formula	space group	case	method	result
tetragonal AlGa₃As₄	No. 121	ε_biax = +1% in the (100) plane	PET-OMat-S (machine-learned potential)	strain-induced change in total energy 1.482 meV per atom; half-trace of the in-plane stress tensor (compression negative) 1.000 GPa
GeSb₂Te₄	-	free-standing 2D crystal, +0.75% in-plane biaxial strain	DFT (PBE)	strain-induced change in total energy 0.646 meV per atom; avg. in-plane σ2D (tension > 0) 0.787 N/m